At the LAK on r²SCAN geometries level, a Zn atom (bonded to 4 O; 3.43 Å from the defect) at an O vacancy holding one H (charge -1; as H on metal; the missing O was bonded to 1 Ga and 3 Zn; nearest metals Zn at 1.3 Å, Ga at 1.7 Å, Zn at 2.0 Å, Zn at 2.1 Å and Zn at 3.2 Å) in amorphous Ga-Zn-O with Ga:Zn = 1:2 (remark: such values missed their lab check; a learned potential made the glass; it may ionize in a larger cell; metals trap two of the electrons, and in HSE06 such forms are almost never as stable as charge +1) shows a ⁶⁷Zn C_Q of 19.1 MHz.
According to HSE06, Zr on Hf's site next to interstitial O in monoclinic HfO2 in P21/c (charge -1, spin 1/2, about C1 symmetry, nucleus: Hf with 8 O at 2.06 to 2.31 Å, 2.1 Å from the atom with the most spin) (remark: this charge is never the stable one; the isotropic part lacks core polarization) has a Hf-177 isotropic HFCC of -26.6 MHz and a ¹⁷⁷Hf anisotropic hyperfine parameter b (A∥ = a + 2b) of -0.59 MHz.
According to r²SCAN+rVV10, BCl3 on Cu(100)-c(2×2)-Cl (0.5 ML Cl in fourfold hollows) (molecular adsorption, coverage 0.99 nm⁻²) has a distortion energy of the surface on adsorption of 0.00 eV, a molecular deformation energy on adsorption of 0.00 eV, an E_int between the deformed adsorbate and surface of -0.33 eV, a nonlocal dispersion contribution to the adsorption energy of -0.25 eV, a change in zero-point energy upon adsorption of 0.01 eV and a highest harmonic ν̃ of the adsorbate of 944 cm^-1.
According to r²SCAN, tellurium on the oxygen site in corundum (Al2O3) (N↑ − N↓ equivalent to 0 μB at q = +6 and 1 μB at q = +5) (remark: it has rearranged away from the named sites; the same atoms are lower as another defect; an unsure charge correction; this method missed its lab check) has a (5+/6+) charge transition level above the VBM of 0.57 eV and a (5+/6+) charge transition level below the CBM of 6.58 eV.
According to HSE06 on r²SCAN geometries, an O atom (bonded to 3 In; 3.51 Å from the defect) at an O vacancy (charge +2; the missing O was bonded to 2 In and 1 Ga; nearest metals Ga at 2.1 Å, In at 2.3 Å, In at 2.4 Å, In at 3.4 Å and In at 3.6 Å) in amorphous In-Ga-O with In:Ga = 2:1 (remark: such values missed their lab check; a learned potential made the glass) has a ¹⁷O quadrupolar coupling constant C_Q of 4.89 MHz.
According to r²SCAN ΔSCF, a titanium–oxygen defect pair (Ti_Zr–O_i) in monoclinic ZrO2 in No. 14 (charge +2, atom: Zr with 8 O at 2.08 to 2.69 Å, 2.7 Å from the defect) (remark: such values missed their lab check, which had only other elements) has a Zr 3d core-level binding energy shift from the defect-free crystal of 0.36 eV, a Zr 3d initial-state CLS vs. defect-free bulk of 0.38 eV and a final-state contribution to the Zr 3d core-level shift relative to the perfect crystal of -0.02 eV.
At the HSE06 level, copper at an interstitial site in Al3InAs4 in No. 215 (chemically ordered alloy) (remark: a lower state may be missing; this method missed its lab check) shows a max. stable charge state q of 1 e.
At the DD-PBE0 on HSE06 geometries level, scandium on the silicon site paired with vanadium on the silicon site in 4H-SiC (4H polytype, charge -1, spin 1/2, on the quasi-cubic site of Si and the quasi-cubic site of Si, about C1 symmetry, nucleus: Si with 4 C at 1.83 to 1.90 Å, 3.15 Å from the atom with the most spin) (remark: the isotropic part lacks core polarization) shows a Fermi-contact hyperfine coupling a for silicon-29 of -27.9 MHz and an A_dip(²⁹Si) (A∥ = A_iso + 2A_dip) of -1.38 MHz.
At the r²SCAN level, C migration by the interstitial mechanism in Ta in P42/mnm (at the highest saddle for diffusion in three dimensions, C next to 5 Ta) shows a q_Bader(C) of -1.77 e and a C Bader volume of 11.4 Å3.
According to HSE06 on r²SCAN geometries, an In atom (bonded to 5 O; 3.56 Å from the defect) at an O vacancy holding one H (charge +1; as H on metal; the missing O was bonded to 3 In and 1 Ga; nearest metals Ga at 1.9 Å, In at 2.3 Å, In at 2.5 Å, In at 2.8 Å and In at 3.5 Å) in amorphous multicomponent oxide with In, Ga and Zn cations in a mole ratio of 10:1:1 (remark: such values missed their lab check, which had only other elements; a learned potential made the glass) has a nuclear quadrupole interaction constant C_Q(¹¹⁵In) of -178 MHz.
At the r²SCAN ΔSCF level, Sb on Si's site next to interstitial O in zinc-blende SiGe in F-43m (an ordered alloy, charge -1, atom: Sb with 4 Ge at 2.59 to 2.63 Å and 1 O at 2.63 Å, part of the defect) (remark: such values missed their lab check, which had only other elements; one k-point can split like atoms by about 0.3 eV) shows a Sb 3d binding energy minus that of antimony substituting for silicon in charge state +1 of -0.68 eV, an initial-state Sb 3d binding-energy shift with respect to the Sb_Si defect with charge +1 of -0.67 eV and a final-state screening term in ΔEB(Sb 3d) relative to Sb_Si(q = +1) of -0.01 eV.
At the rev-vdW-DF2 level, an ordered monolayer of the carboxylic acid C8H8O2 (R-COOH → RCOO* + ½ H2, R = benzyl) on bare Ag(111) (4.63 molecules per nm², 2 per cell) (remark: this kind of calculation missed its lab check; such changes were mostly too negative) shows a coating-induced work function change of -0.20 eV.
According to PW6B95-D3(BJ)//ωB97X-D3(BJ), the reactant complex of the gas-phase insertion MoOCl4 + SiHCl → MoO(SiHCl2)Cl3 (singlet) (remark: not checked against measurements) has a relative enthalpy at 298 K (vs. separated reactants) of -92.9 kJ mol⁻¹.
According to rev-vdW-DF2, the band of the bend of CH bonded to two O (mixed with the O-C stretch of CH bonded to two O; the higher in wavenumber of 2 such; one mode per cell) at the reacting site after the step O-HfCl3* + HCOOH → O-HfCl2(O2CH)* + HCl (earlier: HfCl4 binds at O-H and loses Cl as HCl) on α-cristobalite SiO2(101) with 4.9 single silanols per nm² (1.6 nm² cell) (remark: not checked against measurements; the product may have lower forms) has a surface-normal component of the infrared intensity per cell of 50 km/mol.
According to RPBE on r²SCAN+rVV10 geometries, a wurtzite-phase Ga0.67Sc0.33N (0001) layer between two grounded Al-terminated IrAl (001) contacts (8-cation-layer monodomain film, minority cations ordered in zigzag chains, sharp interfaces, CsCl-structure IrAl electrodes strained to the film lattice) (remark: the same calculation in r2SCAN+rVV10 missed its lab check; includes any change in the interface's bonding) has a change in electron barrier height on polarisation reversal (pointing away from the electrode minus towards it) of -1.16 eV.
According to harmonic transition-state theory on optB88-vdW//rev-vdW-DF2, the reaction H2* → 2 H* on Ru/Si-terminated CsCl-type RuSi(110) precovered with 6.2 P per nm² (0.97 nm² cell) (remark: the same calculation in rev-vdW-DF2 missed its lab check on clean surfaces' barriers) has a decadic logarithm of the forward rate coefficient in s⁻¹ at 200 °C of 2.7, a decadic logarithm of the forward rate coefficient in s⁻¹ at 300 °C of 4.1, a decadic logarithm of the forward rate coefficient in s⁻¹ at 400 °C of 5.1, a log₁₀(k_−1/s⁻¹), reverse step, per site with θ = 1 for each reacting adsorbate, T = 300 °C of 7.4 and a log10 of the probability of reaction per surface impingement from the gas at 300 °C of -7.4.